Task: estimate the VASP (PBEsol with hybrid band edges) result for 4H-SiC, doped with 10^17.65 cm⁻³ Al, grown at 2050 °C with anion share 1 and 10^−1 bar of hydrogen, annealed at 2050 °C (remark: hydrogen from H2 or its compound with the anion, whichever gives it the lower chemical potential).
Answer: log₁₀(p/cm⁻³) 15.64, base-10 logarithm of the compensating charge per cubic centimeter 14.5 and dopant chemical potential relative to saturation -1.77 eV